Calculated properties

When a (0001) thin film of InZr3 (≈10-Å-thick layer) is calculated with HISS, the calculated bandgap is 0.00 eV.
We ran DFT-PBEsol on monoclinic SnGa3Al2Ag2Ba2 (C2, no. 5) and found that its calculated bandgap is 0.00 eV.
We ran DFT-r2SCAN on a neutral Zr monovacancy in cubic Zr3ScN (Pm-3m, no. 221) (35-atom supercell, elemental reference states) and found that its defect formation enthalpy ΔHf is 3.20 eV.
We ran PBEsol+DMFT on monoclinic Fe3V2S4 (Cm, no. 8) and found that its largest persistent d-electron local moment in the paramagnet is 1.383 μB, its maximum short-time (τ = 0) d-shell moment is 2.146 μB and its quasiparticle mass renormalisation is 2.125.
We ran DFT-r2SCAN on a neutral Ga interstitial in Mg14CrGa (P-6m2) (32-atom cell) and found that its electronic DOS in a window of about ±0.4 eV centered on the Fermi energy is 0.356 states/eV per atom, its spin polarisation of the electronic states near the Fermi level is -5.14 % and its largest on-site spin moment is 4.030 μB.
We ran OFR2 on NbB2 (P-3m1) and found that its electronic DOS in a window of about ±0.4 eV centered on the Fermi energy is 0.349 states/eV per atom.
We ran rev-vdW-DF2 on As at the Si position (site 2 of 3) in orthorhombic NiPt3La2Si4 (C222, no. 21) (sublattice concentration 1/12) (remark: doubtful: it includes the strain energy of another functional's geometry) and found that its substitution energy is 0.63 eV.
When Nb substituting for Mo in W2MoSe2Te4 (P-6m2) (1 in 4) is calculated with rVV10, the calculated energy gap between occupied and unoccupied states is 0.000 eV.
We ran DFT (LDA) on the monoclinic PdPtSi2 (010) surface (P21/m, no. 11) (3.6 Å thick film) (remark: doubtful: it includes the strain energy of another functional's geometry) and found that its E_surf is 1.65 J m-2.
When monoclinic Ag4Pt4Sc3Y (Cm, no. 8) is calculated with PET-MAD-S 1.6 (machine-learned potential), the bulk modulus K is 109 GPa.
We ran DFT-r2SCAN on Nb at the Cu position in cubic Cu3AsS4 (P-43m, no. 215) (sublattice concentration 1/12) and found that its unit cell dimension a is 5.336 Å, its mean distance between the dopant and its 4 nearest neighbours is 2.301 Å and its lattice volume change on a per-atom basis is 4.386 %.
When neutral Se on the In site (site 7 of 8) in a sheet of In8Te2Se3S3 (32 atoms per supercell) is calculated with HISS, the total spin magnetic moment of the cell is 1 μB and the largest on-site spin moment is 0.350 μB.